Simulation summary

According to a learned potential, harmonic, on a structure that the potential relaxed and DFT didn't, CoKC4O4 (space group R3, rhombohedral) has a lowest optical phonon at Γ (negative if imaginary) by a learned potential of -5 cm⁻¹, a highest phonon at Γ without the LO shift by a learned potential of 2051 cm⁻¹, a lowest phonon among the waves that double the cell (negative if imaginary) by a learned potential of -37 cm⁻¹, a most imaginary phonon (negative, or 0 if there is none) by a learned potential of -37 cm⁻¹ and a top of the phonon spectrum by a learned potential of 2061 cm⁻¹.

At the DFT-r2SCAN level, CaLa2H4O2 (space group Imm2) shows a formation energy of -1.80 eV per atom.